Computed values

## IrSi, (100) film, about 8 Å thick, with carbon in place of the outermost silicon
DFT (PBE) results
electron work function: 5.24 eV